Calculated properties

Calculations on NiCuAs₂ in P3̄m1 with r²SCAN yield a zz component of the Ni electric-field-gradient tensor in its principal axis system of -0.75 ×10²¹ V/m², an asymmetry parameter η of the Ni EFG tensor of 0.00, a Ni NQCC (absolute value) of 2.93 MHz, a highest Ni NQR frequency of 1.47 MHz, a zz component of the Cu electric-field-gradient tensor in its principal axis system of -3.44 ×10²¹ V/m² and an asymmetry parameter η of the Cu EFG tensor of 0.00.
With r²SCAN, we obtain for LiTh₂Ir₄Si₃ in P4̄m2 a minimum Ir–Si interatomic distance of 2.38 Å, a minimum Li–Ir interatomic distance of 2.50 Å and a minimum Th–Ir interatomic distance of 3.09 Å.
With r²SCAN+U, we obtain for InCrF4 in C2/c a stiffness coefficient c46 of -4.7 GPa.
With r²SCAN+rVV10, we obtain for Y₆Sb₂As₃Te in C2/m a minimum Y–As interatomic distance of 2.88 Å, a minimum Y–Sb interatomic distance of 3.05 Å and a minimum Y–Te interatomic distance of 3.11 Å.
With r²SCAN, we obtain for La3S4 in I-43d an ε1 at 633 nm of 4.8 and an ε2 at 633 nm of 2.3.
With r²SCAN+rVV10 shifted to the HSE06 gap, we obtain for Rb₃Pm₂TmSe₆ in C2/m a zero-frequency electronic refractive index of 2.27, an ion-clamped dielectric constant of 5.16, a refractive index n (λ = 589 nm) of 2.42, a birefringence in the long-wavelength limit of 0.116, a birefringence (λ = 589 nm) of 0.162 and an Abbe's number of 11.
With r²SCAN, we obtain for Bi₅TiNbWO₁₅ in C2 a 6s orbital population per Bi atom (occupied states) of 1.8, a centre of gravity of the occupied Bi 6s states with respect to the top of the valence band of -8.03 eV, a 6p orbital population per Bi atom (occupied states) of 1.3, a centre of gravity of the occupied Bi 6p states with respect to the top of the valence band of -3.52 eV, a 3d orbital population per Ti atom (occupied states) of 2.0 and a centre of gravity of the occupied Ti 3d states with respect to the top of the valence band of -3.08 eV.
Calculations on CeNi₂P₂ in I4/mmm with r²SCAN yield a DOS at EF of 0.46 per eV per atom.
Calculations on Ti₂VFe₃ in P4/mmm with r²SCAN yield a Ti 3d partial density of states at the Fermi level per eV per Ti atom of 0.38, a V 3d partial density of states at the Fermi level per eV per V atom of 0.46 and a Fe 3d partial density of states at the Fermi level per eV per Fe atom of 0.55.
With r²SCAN, we obtain for Sc₃O₃(AsO₄) in R3m a m*_DOS (electrons) of 6.3 m0, a Nc at 300 K of 4e+20 cm⁻³, an energy separation to the next conduction band of 0.54 eV, a hole effective mass mp* of 3.4 m0, an effective hole mass for density of states calculations of 11 m0 and a Nv at 300 K of 8.8e+20 cm⁻³.
With r²SCAN, we obtain for Sc8CP3Te4 in R-3m a mean Sc Bader volume of 11.2 Å3, a mean C Bader volume of 21.4 Å3, a mean P Bader volume of 28.3 Å3 and a mean Te Bader volume of 35.2 Å3.
Calculations on C₅H₆LiN₃O₃ in P2₁/c with HSE06 yield a theoretical minimum direct band gap of 3.74 eV and a theoretical band gap with SOC of 3.61 eV.